We ran vdW-DF2 on the (11-20) surface of Cd2In2O5 [R3m] (3.5 Å film) and found that its IP is 6.18 eV.
We ran r2SCAN on a (100) slab of silver gallium oxide [No. 33] (5.5 Å film) and found that its IP is 5.87 eV.
When a Va_V⁰ center in a sheet of vanadyl phosphate (28-atom cell) is calculated with r2SCAN (remark: doubtful), the IP is 8.30 eV.
We ran HSE06@PBE on a sheet of In3Ga3Se4Te2 [Cm] (1 layer) (remark: doubtful) and found that its IP is 5.86 eV.